Calculated properties

Crystal  Theory  Remark  Thermodynamic threshold (T = 0 K) [eV]
electron-impact cracking of Zn(NH2)2 gas to Zn(NH2)⁺ + NH2 + 2e⁻  PBE0-D3(BJ)//ωB97X-D3(BJ)  not checked against measurements  11.51
gas-phase dissociative ionization e⁻ + In(C5Me5)Me2 → In(C5Me5)Me + CH3⁺ + 2 e⁻  r2SCAN-D4//ωB97X-D3(BJ)  not checked against measurements  12.30
NH2⁻ + BF(NH2) fragmentation channel in DEA to gaseous BF(NH2)2  CCSD(T)//ωB97X-D3(BJ)  not checked against measurements  4.82
fragmentation of an isolated SiH(NSi2H6) molecule into SiH⁻ and NSi2H6 upon electron attachment  PBE0-D3(BJ)//ωB97X-D3(BJ)  not checked against measurements  3.15
formation of the CO⁺/MoBr(CO)3⁻ ion pair in electron collisions with free MoBr(CO)4 molecules  PBE0-D3(BJ)//ωB97X-D3(BJ)  not checked against measurements  11.68
OH⁻ + Ba(OH) fragmentation channel in DEA to gaseous Ba(OH)2  CCSD(T)//ωB97X-D3(BJ)  not checked against measurements  2.73
electron-attachment-induced fragmentation of vapor-phase MoFCl3 into MoCl3⁻ and neutral F  CCSD(T)//ωB97X-D3(BJ)  not checked against measurements  2.10
dissociative ionization of gaseous Si(NCO)2 by electron impact to give Si(NCO) + NCO⁺ + 2 e⁻  B2GP-PLYP-D3(BJ)//ωB97X-D3(BJ)  not checked against measurements  16.54
gas-phase dissociative ionization e⁻ + GeHEt3 → GeEt3⁺ + H + 2 e⁻  B2GP-PLYP-D3(BJ)//ωB97X-D3(BJ)  not checked against measurements  9.58
e + SbO2Br → Br + SbO2+ + 2e (dissociative ionization, gas phase)  PBE0-D3(BJ)//ωB97X-D3(BJ)  not checked against measurements; a ground state's spin is unsure  12.00
the gas-phase ion-pair formation e⁻ + In(CF3)2 → In(CF3)⁺ + CF3⁻ + e⁻  ωB97M-V//ωB97X-D3(BJ)  not checked against measurements  7.19
F⁻ formation from gaseous CF3Cl by electron-induced ion-pair dissociation, leaving CF2Cl⁺  B2GP-PLYP-D3(BJ)//ωB97X-D3(BJ)  not checked against measurements  10.27